DFT results

## BaAsF (space group Cmcm)
r2SCAN+SOC results
remark: doubtful
density of electronic states g(E) within roughly 0.2 eV on either side of the Fermi level: 0.163 states/eV per atom

## IrSnS$_{4}$ (space group P2/m), two-dimensional crystal, layer number N = 1
DFT (LDA) results
density of electronic states g(E) within roughly 0.2 eV on either side of the Fermi level: 0.899 states/eV per atom

## V5Mn6Si (space group Cmmm), (010) surface, 18.0 Å film
DFT-r2SCAN results
remark: doubtful
density of electronic states g(E) within roughly 0.2 eV on either side of the Fermi level: 0.472 states/eV per atom
spin polarization P close to the Fermi level: 17.49 %
max. atomic spin moment m$_{s}$: 3.477 Bohr magnetons

## Ga$_{5}$Al$_{7}$(100) (space group C2/m), 13.1 Å thick
DFT-r2SCAN results
remark: doubtful
density of electronic states g(E) within roughly 0.2 eV on either side of the Fermi level: 0.342 states/eV per atom

## Sc$_{3}$Ta$_{2}$NbC$_{6}$, (010) surface slab, ~14 Å slab cut parallel to the {11-20} planes of the hexagonal parent structure
HISS results
density of electronic states g(E) within roughly 0.2 eV on either side of the Fermi level: 0.153 states/eV per atom

## Zr4ZnInC2 (space group P-6m2), (11-20) surface, 6.6 Å film
r2SCAN+D3(BJ) results
density of electronic states g(E) within roughly 0.2 eV on either side of the Fermi level: 0.628 states/eV per atom

## Ca$_{2}$Ir$_{2}$Ni (space group Immm)
r2SCAN+rVV10 results
density of electronic states g(E) within roughly 0.2 eV on either side of the Fermi level: 0.497 states/eV per atom

## TiAu3Zn2 (space group P4/mmm), (110) surface, 8.6 Å film
WC results
density of electronic states g(E) within roughly 0.2 eV on either side of the Fermi level: 0.540 states/eV per atom
max. atomic spin moment m$_{s}$: 1.234 Bohr magnetons

## VNbO$_{4}$(110) (space group C2/c), 8.8 Å thick
DFT-PBEsol results
density of electronic states g(E) within roughly 0.2 eV on either side of the Fermi level: 0.512 states/eV per atom
spin polarization P close to the Fermi level: 73.22 %
max. atomic spin moment m$_{s}$: 1.393 Bohr magnetons

## Ti$_{3}$MoC$_{4}$ (space group R-3m)
DFT-r2SCAN results
density of electronic states g(E) within roughly 0.2 eV on either side of the Fermi level: 0.261 states/eV per atom

## IrCo(11-20) (space group P-6m2), 4.0 Å thick
DFT (LDA) results
density of electronic states g(E) within roughly 0.2 eV on either side of the Fermi level: 1.833 states/eV per atom
spin polarization P close to the Fermi level: -34.77 %
max. atomic spin moment m$_{s}$: 1.721 Bohr magnetons

## YbAl$_{3}$(111) (space group Pm-3m), 9.7 Å thick
DFT-HSE06 results
density of electronic states g(E) within roughly 0.2 eV on either side of the Fermi level: 0.568 states/eV per atom

## TaAu$_{5}$ (space group P-62m)
vdW-DF3-opt2 results
density of electronic states g(E) within roughly 0.2 eV on either side of the Fermi level: 0.385 states/eV per atom

## Ti$_{3}$Co$_{5}$Al$_{2}$(101) (space group P4/mmm), 11.4 Å thick
BEEF-vdW results
density of electronic states g(E) within roughly 0.2 eV on either side of the Fermi level: 0.645 states/eV per atom
spin polarization P close to the Fermi level: 22.78 %
max. atomic spin moment m$_{s}$: 0.664 Bohr magnetons

## SrZnGa$_{2}$(110) (space group Cmcm), 8.5 Å thick
DFT-r2SCAN results
density of electronic states g(E) within roughly 0.2 eV on either side of the Fermi level: 0.320 states/eV per atom

## BaIrGa$_{2}$(10-10) (space group R-3m), 12.3 Å thick
HISS results
density of electronic states g(E) within roughly 0.2 eV on either side of the Fermi level: 0.408 states/eV per atom

## Rh$_{2}$In$_{9}$(001) (space group P2$_{1}$/c), 4.8 Å thick
DFT-PBEsol results
density of electronic states g(E) within roughly 0.2 eV on either side of the Fermi level: 0.598 states/eV per atom

## NbNi(110) (space group P4/mmm), 5.7 Å thick
DFT-HSE06 results
density of electronic states g(E) within roughly 0.2 eV on either side of the Fermi level: 0.804 states/eV per atom

## Ni$_{2}$AgAl$_{3}$(11-20) (space group P3m1), 6.9 Å thick
DFT-HSE06 results
remark: doubtful
density of electronic states g(E) within roughly 0.2 eV on either side of the Fermi level: 0.332 states/eV per atom

## Ti$_{2}$Ta$_{2}$C$_{3}$(001) (space group C2/m), 5.2 Å thick
DFT-r2SCAN results
density of electronic states g(E) within roughly 0.2 eV on either side of the Fermi level: 0.668 states/eV per atom

## BaSrPtSi (space group R3m), (11-20) surface, 4.3 Å film
DFT-PBEsol results
density of electronic states g(E) within roughly 0.2 eV on either side of the Fermi level: 1.032 states/eV per atom

## Zr$_{2}$Ta$_{2}$Rh(101) (space group I4/mmm), 13.0 Å thick
r2SCAN-L results
density of electronic states g(E) within roughly 0.2 eV on either side of the Fermi level: 0.965 states/eV per atom

## ZrIr2Si, (001) film, about 10 Å thick (on the ordered crystal's own axes)
DFT (LDA) results
density of electronic states g(E) within roughly 0.2 eV on either side of the Fermi level: 0.648 states/eV per atom

## Cu4Si (space group I4/m), (110) surface, 11.9 Å film
rev-vdW-DF2 results
density of electronic states g(E) within roughly 0.2 eV on either side of the Fermi level: 0.314 states/eV per atom

## Fe$_{3}$Sn(10-10) (space group P6$_{3}$/mmc), 4.6 Å thick
DFT-PBEsol results
density of electronic states g(E) within roughly 0.2 eV on either side of the Fermi level: 0.893 states/eV per atom
spin polarization P close to the Fermi level: -31.28 %
max. atomic spin moment m$_{s}$: 2.508 Bohr magnetons

## W4Ni3 (space group Cm), (010) surface, 4.0 Å film
SOGGA results
remark: doubtful: the cell's symmetry or starting geometry may have kept it from a lower structure
density of electronic states g(E) within roughly 0.2 eV on either side of the Fermi level: 1.323 states/eV per atom

## HfTaS2Se2 (space group C2/m), sheet, 4 layers
r2SCAN+D3(BJ) results
density of electronic states g(E) within roughly 0.2 eV on either side of the Fermi level: 0.387 states/eV per atom

## YRh$_{2}$B$_{2}$C, (100) surface slab, thickness ≈ 8 Å, Pd substituted for the outermost Rh
DFT-r2SCAN results
remark: doubtful
density of electronic states g(E) within roughly 0.2 eV on either side of the Fermi level: 0.264 states/eV per atom

## Au2Ag3 (space group C2/m), (001) surface, 9.1 Å film
MS1 results
density of electronic states g(E) within roughly 0.2 eV on either side of the Fermi level: 0.320 states/eV per atom

## NiCu$_{5}$(010) (space group Amm2), 7.5 Å thick
DFT-PBEsol results
density of electronic states g(E) within roughly 0.2 eV on either side of the Fermi level: 0.453 states/eV per atom

## Pt4Cu3Sn (space group I4/mmm), (100) surface, 6.0 Å film
DFT-r2SCAN results
density of electronic states g(E) within roughly 0.2 eV on either side of the Fermi level: 0.612 states/eV per atom

## WCo$_{2}$Al(110) (space group P4/mmm), 3.8 Å thick
WC results
density of electronic states g(E) within roughly 0.2 eV on either side of the Fermi level: 0.979 states/eV per atom